r²SCAN+rVV10//rev-vdW-DF2 predicts that the reaction Ru(tmm)(CO)3* → Ru(tmm)(CO)2* + CO* on Ru(10-15) precovered with 8.9 O per nm² (1.69 nm² cell, tmm: trimethylenemethane) (remark: the same calculation in rev-vdW-DF2 missed its lab check on clean surfaces' barriers; the layer has a lower arrangement that the search missed; the barrier may be far too high, as the path may not begin at the reactant's lowest pose; the layer rearranges into a higher form than its reference, and a lower one may exist; the search may have missed a lower arrangement of the layer; the clean surface's value is doubtful) has a ΔE_a,app (covered − clean), with gas-phase reference states of 2.43 eV.